DFT results

GGA-PBEsol gives a (110) surface slab of ScAu (approximately 14 Å thick) a lattice parameter along the a axis of 3.354 angstrom, a b-axis length of 4.743 angstrom, a mean nearest-neighbour distance of 2.825 angstrom and an out-of-plane distance between the outermost atoms of 12.09 angstrom. r²SCAN predicts that BaSrPtZn (R3m, rhombohedral) has a lattice parameter along the a axis of 4.474 angstrom and a c of 24.52 angstrom. r²SCAN predicts that Ba2IrAl (R3m) has a lattice parameter along the a axis of 4.364 angstrom, a c of 27.19 angstrom, a volumetric mass density of 5.487 g cm⁻³, a mean nearest-neighbour distance of 2.954 angstrom and an avg. distance from Al to its 3 NNs of 2.519 angstrom. r²SCAN predicts that Si substituting for Ga in Y2IrGa3 (P63/mmc) (1 in 18) has a lattice parameter along the a axis of 5.474 angstrom, a c of 8.568 angstrom, a ⟨d$_{NN}$⟩ (dopant site, 12-fold coordination) of 2.921 angstrom and an atomic volume change ΔΩ/Ω$_{0}$ of -0.323 %. GGA-PBEsol gives yttrium incorporated on the hafnium sublattice (14-fold site) in Hf$_{4}$Al$_{3}$ (P6/mmm, hexagonal) (doped with 6.25% yttrium and biaxially strained by +3% in the (0001) plane) a lattice parameter along the a axis of 5.466 angstrom, a c of 5.301 angstrom, a ⟨d$_{NN}$⟩ (dopant site, 2-fold coordination) of 2.695 angstrom and an atomic volume change ΔΩ/Ω$_{0}$ of 0.404 %. r²SCAN gives MgZn$_{7}$O$_{8}$ (Cm, monoclinic) a lattice parameter along the a axis of 10.42 angstrom, a b-axis length of 6.490 angstrom and a c of 7.662 angstrom. HSE gives InAl$_{3}$As$_{3}$Bi (Cm, monoclinic) a lattice parameter along the a axis of 7.257 angstrom, a b-axis length of 4.196 angstrom, a c of 13.83 angstrom, a volumetric mass density of 4.965 g cm⁻³, a mean nearest-neighbour distance of 2.522 angstrom and an avg. distance from Bi to its 4 NNs of 2.669 angstrom. r²SCAN gives ZrNi2Zn3 (P6/mmm) a lattice parameter along the a axis of 4.880 angstrom and a c of 4.067 angstrom.